formula  space group  functional  result
NbAs  I41md  SevenNet-0 (machine-learned potential)  shear modulus (Hill average) 46.42 GPa; Young's modulus (Hill average) 125.7 GPa; elastic constant C11 229.4 GPa; elastic constant C12 160.9 GPa; elastic constant C13 108.0 GPa; elastic constant C33 147.6 GPa
Cd4SSeTe2  C2/m, No. 12  MACE-MPA-0 (machine-learned potential)  shear modulus (Hill average) 19.16 GPa; Young's modulus (Hill average) 50.59 GPa
Ga5Al3P4As4  R3m, No. 160  MACE-MPA-0 (machine-learned potential)  shear modulus (Hill average) 39.56 GPa; Young's modulus (Hill average) 101.8 GPa; elastic constant C11 141.6 GPa; elastic constant C12 55.39 GPa; elastic constant C13 44.07 GPa; elastic constant C33 147.1 GPa
AuInSn2  P-3m1, No. 164  PET-OMAD-S (machine-learned potential)  shear modulus (Hill average) 11.21 GPa; Young's modulus (Hill average) 31.16 GPa; elastic constant C11 68.02 GPa; elastic constant C12 44.69 GPa; elastic constant C13 38.11 GPa; elastic constant C33 54.36 GPa
In3PAs2  Cmc2_1, No. 36  GGA-PBEsol  shear modulus (Hill average) 27.21 GPa; Young's modulus (Hill average) 70.66 GPa; Poisson's ratio (Hill average) 0.298; Vickers hardness (empirical estimate) 4.109 GPa; longitudinal speed of sound in a polycrystal 4.209 km/s; transverse speed of sound in a polycrystal 2.257 km/s
Ge3Sn3N8  R3  PET-OMAD-S (machine-learned potential)  shear modulus (Hill average) 51.08 GPa; Young's modulus (Hill average) 135.2 GPa; elastic constant C11 202.6 GPa; elastic constant C12 82.74 GPa; elastic constant C13 76.28 GPa; elastic constant C33 278.3 GPa
KNaGa2O4  P1, No. 1  SevenNet-0 (machine-learned potential)  shear modulus (Hill average) 48.86 GPa; Young's modulus (Hill average) 128.2 GPa; highest zone-centre vibration of the computed cell 546.5 cm⁻¹; energy relative to the C2/m order 0.780 meV/atom; Poisson's ratio (Hill average) 0.312; longitudinal speed of sound in a polycrystal 6.202 km/s
SnSiO4  I-4  GGA-PBEsol  shear modulus (Hill average) 12.71 GPa; Young's modulus (Hill average) 31.21 GPa; elastic constant C11 45.76 GPa; elastic constant C12 -6.24 GPa; elastic constant C13 15.35 GPa